At the DFT (PBEsol) level, N₂PU₂(10-11) surface (P-3m1, no. 164) (film 11.6 angstroms in thickness) (remark: doubtful) shows a maximum local spin moment of 1.238 μ_B.
According to LMBJ, pyrite-type F₂Fe has a maximum local spin moment of 3.814 μ_B. Measurements on F2Fe (P42/mnm) find an ordered moment of 4 μB (for Fe, 23 K).